We ran r²SCAN ΔSCF on an O vacancy next to a W atom occupying a Hf lattice site in ordered Hf0.5Zr0.5O2 (space group Pc) (polar orthorhombic phase, Hf and Zr in alternate (001) planes, charge -2, on the O site with 2 Zr at 2.04 to 2.16 Å and 1 Hf at 2.13 Å, atom: W with 5 O at 2.04 to 2.36 Å and 1 Zr at 2.70 Å, part of the defect) (remark: such values missed their lab check, which had only other elements) and found that its W 4f core-level binding energy shift relative to substitutional W on the Hf site in charge state +2 is -5.38 eV, its initial-state component of the W 4f XPS chemical shift, referenced to tungsten substituting for hafnium in the +2 charge state is -4.88 eV and its final-state screening term in ΔEB(W 4f) relative to W_Hf(q = +2) is -0.50 eV.